First-principles data

Q: What does PBE give for CaLaIn₂ intermetallic (space group I4/mmm, No. 139)?
A: The calculated density is 5.66 g/cc, the energy relative to the most stable decomposition products is -11 meV atom⁻¹, the E_coh is 3.20 eV/atom and the total density of states (TDOS) at EF is 0.68 per eV per atom.

Q: What does r²SCAN give for PbTeO3 (space group R3c)?
A: The calculated density is 7.09 g/cc, the energy relative to the most stable decomposition products is 92 meV atom⁻¹ and the E_coh is 3.85 eV/atom.
Measurements on PbTeO3 (triclinic, P-1) find a density of 7.356 g/cm³ (X-ray density).

Task: estimate the r2SCAN+D4 result for hafnium titanium chloride (HfTiCl₄) (space group Pmmn, No. 59).
Answer: calculated density 4.99 g/cc and energy relative to the most stable decomposition products 23 meV atom⁻¹

Task: estimate the r²SCAN result for Lu(BF4)F2 (space group P-4m2).
Answer: calculated density 4.36 g/cc, energy relative to the most stable decomposition products 106 meV atom⁻¹ and E_coh 5.59 eV/atom

Q: What does r²SCAN give for TbPd2Ge2 (space group I4/mmm)?
A: The calculated density is 9.44 g/cc, the energy relative to the most stable decomposition products is -27 meV atom⁻¹ and the total density of states (TDOS) at EF is 0.47 per eV per atom.

Q: What does r²SCAN give for titanium nickel nitride (Ti₂NiN) (space group Cmcm, No. 63)?
A: The calculated density is 6.03 g/cc, the energy relative to the most stable decomposition products is 81 meV atom⁻¹, the E_coh is 5.85 eV/atom and the total density of states (TDOS) at EF is 0.81 per eV per atom.

Q: What does PBE give for L21 Cu₂ZrAl?
A: The calculated density is 6.67 g/cc, the energy relative to the most stable decomposition products is -4 meV atom⁻¹, the E_coh is 4.54 eV/atom and the total density of states (TDOS) at EF is 0.33 per eV per atom.

Q: What does r²SCAN give for Cs₂PtHgCd intermetallic (space group Immm, No. 71)?
A: The calculated density is 7.49 g/cc, the E_coh is 1.95 eV/atom and the total density of states (TDOS) at EF is 0.389 per eV per atom.